Computed values

At the RPBE ΔSCF on r2SCAN+rVV10 geometries level, a surface Cu atom (bonded to 9 Cu, and to N of the adsorbate; 0.1 Å above the adsorbate-free surface's top heavy atom) beside intact adsorbed SiH3(NMe2) on clean Cu(111) surface (at a coverage of 1.14/nm²) (remark: its lab check passed, but had no case like this) shows a core-level Cu 2p3/2 binding energy (from the Fermi level, calibrated to one measured line) of 932.62 eV and a core-level Cu 2p3/2 binding-energy shift (relative to the substrate's own line) of -0.19 eV.